First-principles data

We ran r2SCAN ΔSCF on r2SCAN+rVV10 geometries on a Cl atom (bonded to Hf, and to Hf of the surface) of intact adsorbed HfCl4 on hydroxylated m-HfO2(-111) surface with terminal OH, bridging OH and H2O coverages of 2.3, 2.3 and 2.3 nm⁻² (adsorbed at an areal density of 0.76/nm²) (remark: its lab check passed, but had no case like this; a bond of the surface opens) and found that its BE(Cl 2p3/2) relative to E_vac of the surface prior to adsorption (single-line experimental calibration) is 203.98 eV.